DFT results

Te_Br in Cs3Rb3Cl3IBr2 (Cmm2) (1 in 6) was studied in DFT (LDA), where its calculated largest energy gap near the Fermi level equals 2.657 eV and its calculated HOMO-LUMO energy gap ΔE_HL equals 0.000 eV.
Within HSE06@PBE, 2H-WSe2 (P63/mmc) is found to have a calculated largest energy gap near the Fermi level of 1.312 eV and a calculated HOMO-LUMO energy gap ΔE_HL of 1.312 eV. In the lab, WSe2 (P63/mmc) shows a band gap of 1.22 eV (indirect).
Within DFT-PBEsol, a neutral O vacancy (site 1 of 4) in CaZrNb2O8 (C2) (24-atom cell) is found to have a calculated largest energy gap near the Fermi level of 2.368 eV and a calculated HOMO-LUMO energy gap ΔE_HL of 0.556 eV.
Within DFT-r2SCAN, F_O (site 4 of 4) in Ba2SrHf3O9 (Cmmm) (1 in 18) is found to have a calculated largest energy gap near the Fermi level of 4.209 eV and a calculated HOMO-LUMO energy gap ΔE_HL of 0.000 eV.
Within PBEsol+D3(BJ), GaF3 (R-3c) is found to have a calculated largest energy gap near the Fermi level of 4.694 eV and a calculated HOMO-LUMO energy gap ΔE_HL of 4.694 eV. Measurements on it find a band gap of 9.6 eV (rhombohedral).
Within DFT-PBE, a neutral Ti vacancy (site 2 of 2) in a sheet of Ti2N2ClBr (24-atom cell) (remark: doubtful: the moment doesn't fit the electron count, so bands are partly filled on this k-mesh) is found to have a calculated largest energy gap near the Fermi level of 0.892 eV and a calculated HOMO-LUMO energy gap ΔE_HL of 0.000 eV.
Within DFT (LDA), W2Se3S (Cm) is found to have a calculated largest energy gap near the Fermi level of 0.841 eV and a calculated HOMO-LUMO energy gap ΔE_HL of 0.841 eV.
Neutral V_Se in Zn4S2SeTe (R3m) (32-atom cell) was studied in HSE06@PBE, where its calculated largest energy gap near the Fermi level equals 1.216 eV and its calculated HOMO-LUMO energy gap ΔE_HL equals 1.216 eV.